Calculated properties

AlN(10-10) surface with one OH on every surface Al atom and one H on every surface N atom, etch step *Al + *OH + HCl(g) → *Al-Cl + H2O(g) (HCl turning OH into H2O), 0.93 nm² cell | RPBE//r²SCAN+rVV10 (remark: not checked against measurements; a higher saddle may lie on the way; the saddle covers only a later part of the step; the surface is metastable, as it has a lower form) | activation energy relative to the start of the reaction path: 0.70 eV | ΔE‡ measured from the separated reactants: 0.58 eV
H-covered 3C-SiC(001)-2×1, reaction CH3(g) + H* → CH4(g) (abstraction by a radical) at a surface Si atom, 1.52 nm² cell | RPBE//r²SCAN+rVV10 (remark: r2SCAN+rVV10 missed its lab check on barriers) | surface reaction barrier from the adsorbed reactant, E_act: 0.12 eV | apparent barrier referenced to separated reactants: 0.20 eV | reverse activation energy from the adsorbed products: 1.28 eV | overall kinetic barrier for reaction and desorption (largest cumulative climb between any state and a later one): 0.20 eV
hydrogen-free a-SiOC containing 9 at.% carbon (Si42C10O64 cell), reaction Si-C + HF → Si-F + H-C of one molecule with one Si-C bond, at the bond with the lowest transition state found | rev-vdW-DF2 on r²SCAN+rVV10 geometries (remark: barely checked against measurements; the glass is a bond-switching model; probably about 0.2 eV too low, to judge by coupled cluster on molecules) | E_TS − E(lowest state of the molecule beside the bond): 1.31 eV
(2×1)-reconstructed Si(100) carrying one I on every dimer atom, etch step (*Si)2(*SiI)SiI + I(g) → (*Si)2SiI2 + *SiI• (I• breaking the Si-Si dimer bond), 1.18 nm² cell | r²SCAN+rVV10 (remark: this method missed its lab check on barriers; a higher saddle may lie on the way; includes the strain of a crowded layer; semilocal DFT tends to lower or remove radicals' barriers; the saddle may be that of another motion) | forward activation barrier starting from the adsorbed reactant: 1.62 eV
H-terminated Si(110) except at the reaction site, reaction BH3(g) → BH2* + H* (dissociative adsorption) at two bonded surface atoms (bare Ge and bare Ge), 1.25 nm² cell | HSE06-D3(BJ)//r²SCAN+rVV10 with a CCSD(T) cluster correction (remark: r2SCAN+rVV10 missed its lab check on barriers) | surface reaction barrier from the adsorbed reactant, E_act: 0.00 eV | apparent barrier referenced to separated reactants: -1.15 eV | barrier for the reverse reaction: 0.37 eV
pristine W(110) surface, reaction Ru(dmbd)(CO)3 → Ru(dmbd)(CO)2* + CO* (dissociative adsorption; dmbd = 2,3-dimethylbutadiene), 1.13 nm² cell | r²SCAN+rVV10 (remark: this method missed its lab check on barriers) | surface reaction barrier from the adsorbed reactant, E_act: 0.68 eV | apparent barrier referenced to separated reactants: -4.99 eV | barrier for the reverse reaction: 0.37 eV
amorphous Si3N4 surface with 4.3 F atoms and 4.3 NH groups per nm², reaction Hf(NMe2)4 → Hf(NMe2)3* + NMe2* (opening one of the surface's Si-N bonds; Hf(NMe2)4 = tetrakis(dimethylamido)hafnium), 1.16 nm² cell | ωB97M-V//r²SCAN+rVV10 (remark: r2SCAN+rVV10 missed its lab check on barriers; crowded by its periodic images; its edge-sharing tetrahedra may be unusually reactive; one patch of a glass that a learned potential made; the saddle may be that of another motion; the slab has a lower form) | E_TS − E_IS, with the adsorbed state as initial state (IS): 0.43 eV | transition-state energy referenced to the reactants at infinite separation: -1.10 eV
methylated a-SiO2 representing SiOCH, with surface densities of 2.8 nm⁻² for Si-CH3 and 1.4 nm⁻² for OH, reaction O-H* + HfCp(NMe2)3 → O-Hf(C5H5)(NMe2)2* + HNMe2 (HfCp(NMe2)3 = (cyclopentadienyl)tris(dimethylamido)hafnium), 1.45 nm² cell | r²SCAN+rVV10 (remark: this method missed its lab check on barriers; one patch of a glass that a learned potential made; the slab may have a lower form) | E_TS − E_IS, with the adsorbed state as initial state (IS): 0.13 eV | transition-state energy referenced to the reactants at infinite separation: -0.88 eV